Computed values

- BaHSCl (P63mc): r2SCAN crystallographic density Dx 3.240 g cm⁻³, average nearest-neighbor distance ⟨dNN⟩ 2.241 angstrom, a 5.222 angstrom, lattice constant c 8.933 angstrom, average distance from the Cl site to its 13 nearest neighbors 3.457 angstrom
- TiSi3O8 (P-4): HISS theoretical smallest direct gap 7.268 eV
- W6PtAl (Pm-3), lattice fixed to that of Nb6PtAl: r2SCAN+SOC D(E) averaged from about 0.2 eV below to about 0.2 eV above EF 0.498 states/eV per atom
- SrInBi (P3m1): PBEsol theoretical bandgap 0.17 eV
- ordered Mg0.25Cd0.75Ge2 (R-3m): r2SCAN D(E) averaged from about 0.4 eV below to about 0.4 eV above EF 0.254 states/eV per atom, maximum zone-centre vibrational frequency of the computational cell 266.6 1/cm, formation energy referenced to the R-3m phases of MgGe2 and CdGe2 8.494 meV atom⁻¹
- Zr2CN (Pmmn), lattice fixed to that of Nb2CN: HISS D(E) averaged from about 0.2 eV below to about 0.2 eV above EF 0.140 states/eV per atom
- CoAuCu (P3m1), +1% biaxial strain in the (11-20) plane: r2SCAN (remark: without LO-TO splitting) top zone-centre optical mode 230 1/cm
- Hg2Zn2STe2Se (Pm): PET-OMAD-S (machine-learned potential) softest optical mode frequency at q = 0 (negative if unstable) 15.57 1/cm
- VZn2 (P6/mmm): PBEsol+DMFT (remark: not the ground state) maximum long-time d-shell magnetic moment in the paramagnetic phase 2.312 μ_B, largest instantaneous d-electron local moment 2.893 μ_B
- Hf4AuZnN2 (P-6m2): r2SCAN D(E) averaged from about 0.2 eV below to about 0.2 eV above EF 0.395 states/eV per atom
- Y2Cu3Al (Cm): HSE06 (remark: doubtful: it includes the strain energy of another functional's geometry) formation energy per atom -0.34 eV atom⁻¹
- Au3Cu (Cmmm): optB88-vdW D(E) averaged from about 0.2 eV below to about 0.2 eV above EF 0.307 states/eV per atom, mean magnitude of the group velocity on the Fermi surface 10.78 10⁵ m/s
- InGa3AsBi3 (Amm2), lattice fixed to that of InAl3AsBi3: r2SCAN average nearest-neighbor distance ⟨dNN⟩ 2.633 angstrom, average distance from the Ga site to its 4 nearest neighbors 2.703 angstrom
- In2Al3PAs4 (I-4m2), at p = 2 GPa: PBEsol V/N 23.6 Å³/atom
- K4GaBr5 (I4), +1% biaxial strain in the (001) plane: r2SCAN a 10.45 angstrom, lattice constant c 6.566 angstrom, crystallographic density Dx 2.896 g cm⁻³, average nearest-neighbor distance ⟨dNN⟩ 3.172 angstrom, distance from gallium to the closest atom in its first coordination shell 2.776 angstrom, distance from Ga to its farthest first-shell neighbor 3.263 angstrom
- Hf3Si2 (P4/mbm): PET-OMat-S (machine-learned potential) (remark: without LO-TO splitting) top zone-centre optical mode 404 1/cm
- Li2AcInSe3S (Cm): SCAN0 V/N 24.1 Å³/atom
- NaBaAgSnTe3S (P1): SCAN (remark: doubtful: it includes the strain energy of another functional's geometry) formation energy per atom -0.87 eV atom⁻¹
- Ti3Ir2Pd (P4/mmm): PBEsol basal-plane ρλ 6.961 10⁻¹⁶ Ω m², ρ0λ along c 13.49 10⁻¹⁶ Ω m², Hill-averaged Poisson ratio 0.346, isotropic aggregate VP 5.153 km/s, isotropic aggregate VS 2.499 km/s, Debye temperature from elastic constants 340.6 K
- WHfS4 (P-6m2): rVV10 (remark: without LO-TO splitting) top zone-centre optical mode 392 1/cm
- Pt2InZn (Pmmm): PBEsol V/N 15.6 Å³/atom
- InGaBP3 (P3m1), (0001) plane strained biaxially by -0.5%: MN15 theoretical bandgap 2.57 eV
- RbHgBiBr3Cl3 (P1): HSE06 (remark: doubtful: it includes the strain energy of another functional's geometry) formation energy referenced to the P312 phases of RbHgBiBr6 and RbHgBiCl6 -5.779 meV atom⁻¹
- SrMg2Ti2O7 (Imm2): DD-r2SCANH+SOC theoretical bandgap 4.54 eV